Calculated properties

RPBE on rescaled r2SCAN geometries run on Al (space group Fm-3m), cleavage through a sheet of Li on Al sites in the (111) plane, 3.63 Li per nm² or 1 per 4 primitive cells of the plane, neutral cell, cut between atomic planes 2.30 Å apart (remark: the same calculation in r2SCAN missed its lab check) finished: change in the relaxed work of separation per Li atom (its segregation energy from the crystal to the new surface, negative if it embrittles) = -0.19 eV, relative change in the relaxed work of separation (from the pure crystal's) = -7.2 %